hybrid DFT (HSE06) predicts that hexagonal La2O2S in P-3m1 (-2% uniaxial strain along [1-100]) has a computed min. direct gap of 4.330 eV.